Computed values

Task: estimate the DFT (PBEsol) result for wurtzite AlN alloyed with Be and Zr at 16.7% and 16.7% of the cation sites, respectively (stress-free, one quasi-random Al32Be8Zr8N48 cell).
Answer: √(C33^D/ρ) 8.69 km/s

Q: What does LC-ωPBE-D3(BJ)/SMD//B3LYP-D4 give for the aqueous-phase oxidation of Ge(SiH3)(OH)2-SiH3 (a cluster representing SiGe) at the Ge-Si bond by the HO2⁻ ion (no further explicit waters, etchant at 1 mol/L, an alternative to the lowest path found, multistep oxidation) (remark: this method missed its lab check; with so few waters the separated reactants lie too high, so the etchant seems too reactive; ωB97M-V's barriers for Ge and SiGe are far above those from measured etch rates)?
A: The Gibbs free energy of activation ΔG‡ at 25 °C for the greatest climb from the reactants or any previously reached minimum is 40.6 kJ/mol.

Task: estimate the HSE06 ΔSCF result for an N atom (bonded to 2 Si at 1.63 to 1.65 Å with an angle of 127°; 0.0 Å from the defect's centre; 0.3 Å into the amorphous Si3N4 from the interface) at an N dangling bond (backed by two Si) (charge -1; 0.3 Å into the amorphous Si3N4 from the interface) in a stack of Si3N4 on (001)-oriented Si (remark: atoms' shifts narrowly missed their lab check; one small model of the interface).
Answer: N 1s core-level shift with respect to the mean binding energy in the interior of a-Si3N4 without the defect -2.63 eV

Task: estimate the LAK on r²SCAN geometries result for an O atom (bonded to 3 In and 1 Zn at 2.02 to 2.35 Å) in amorphous mixed oxide of indium, gallium and zinc in the atomic proportions 2:2:1 (defect-free, quenched sample 6) (remark: such values missed their lab check; a learned potential made the glass).
Answer: NQCC C_Q for ¹⁷O -1.82 MHz

Q: What does r²SCAN+rVV10 on rescaled r²SCAN geometries give for fluorine diffusing interstitially in Ni3Si [Pm-3m] (remark: not checked against measurements)?
A: The migration barrier for 3D diffusion without ZPE correction is 1.07 eV and the energy barrier to diffusion in 3D with zero-point vibrational energy from r2SCAN is 1.04 eV.

Q: What does ωB97X-D3(BJ) give for the transition state of the gas-phase reaction MoH2Cp2 + SiF(OSiH3)3 → MoHCp2F + SiH(OSiH3)3 (singlet path; second reactant: a molecular model of a fluoride; surface modeled: silica)?
A: The bond-forming Si···H distance is 1.51 angstrom and the Mayer's bond order for the nascent silicon-hydrogen bond is 0.77.

Q: What does HSE06 hybrid DFT give for interstitial H in theta-Al2O3 [C2/m] (in the lowest form on its migration path) (remark: not checked against measurements)?
A: The lowest diagonal component of the elastic dipole tensor in its principal axes, for charge state -1 and a Fermi level at the valence band edge (positive if it swells the crystal) is 2.1 eV, the elastic dipole P_mid (intermediate eigenvalue, positive for outward expansion of the crystal), charge -1, EF = VBM is 6.6 eV and the largest principal value of the elastic dipole tensor in charge state -1 with the Fermi level at the VBM (positive for lattice expansion) is 12.4 eV.

Q: What does r²SCAN+rVV10 give for a vacuum-separated Hf0.5Zr0.5O2 (101) slab containing 2 cation planes and constructed from the tetragonal structure (space group P42/nmc) (indexed on a 3.6 × 3.6 × 5.2 Å cell, Hf and Zr in alternate planes, with 4 H2O taken up on each face per 45 Å² cell) (remark: not checked against measurements)?
A: The surface stress f along the 7.16 Å cell axis (f > 0 for tension) is -1.04 N/m, the surface stress perpendicular to the 7.16 Å cell edge (tensile positive) is 1.43 N/m and the absolute value of the shear surface stress τxy with x parallel to the 7.16 Å lattice vector is 0.00 N/m.

Q: What does PBEsol + Boltzmann transport give for pristine Cu-terminated (20-1) surface of C2/m CuAl (cut with its top layer 0.84 Å above the next (Al) layer, primitive surface cell, cell with β = 125°) (remark: the same calculation in r2SCAN missed its lab check on pure metals)?
A: The diffuse scattering fraction 1 - p (0 for specular scattering) is 0.680, the Δρ·d per surface, thick-film limit, averaged over current directions is 15.94 μΩ cm nm, the surface-scattering contribution to the resistivity–thickness product per surface, thick-film limit, current along [010] is 8.31 μΩ cm nm, the surface-scattering contribution to the resistivity–thickness product per surface, thick-film limit, current along [102] is 23.52 μΩ cm nm, the complement of the specularity parameter, 1 - p, before structural relaxation (0 for specular scattering) is 0.683 and the (ρ − ρ_bulk)·d per surface of a thick film in the fully diffuse limit is 23.45 μΩ cm nm.

Task: estimate the LC-ωPBE-D3(BJ)/SMD//B3LYP-D4 result for the aqueous cleavage of the Zn-O bond of Zn(OH)(H2O)2-OIn(OH)2(H2O) (a cluster model of an oxide of In, Ga, Zn or Sn, such as IGZO or ITO) by water (3 further explicit waters, in pure water, hydrolysis) (remark: this method missed its lab check; the metal has fewer neighbors than in many solids, so may react far more easily than its film; the metal may hold too few waters; ωB97M-V's barriers on metals are below measured ones; forms with a further bridge, which can be much lower, were left out).
Answer: Gibbs free energy of activation ΔG‡ at 25 °C for the greatest climb from the reactants or any previously reached minimum 38.2 kJ/mol and log10 of the Eyring rate constant per bond (s⁻¹) in pure water at 25 °C 6.1

Task: estimate the HSE06 hybrid DFT result for P(i) in zinc-blende GaSb (remark: an unsure finite-size correction; not converged with the cell's size; a lower state may be missing; spin-orbit coupling matters here, and is left out; a charge may not be stable; this method missed its lab check).
Answer: (0/+) level relative to the valence band maximum 0.43 eV, (0/+) level's depth below the conduction band minimum 0.45 eV, (−/0) level relative to the valence band maximum 0.50 eV and (−/0) level's depth below the conduction band minimum 0.38 eV

Q: What does RPBE//r²SCAN+rVV10 give for the reaction C2H4(g) → C2H4* (addition to dangling bonds; one C atom bonds to the bare site) at a bare Si atom at a step's edge on 4H-polytype SiC, (000-1) surface with bilayer steps, remaining dangling bonds terminated by H (a neighbouring Si bears H, 2.62 nm² cell) (remark: not checked against measurements)?
A: The ΔE_rxn from the separated reactants to the product is -0.21 eV.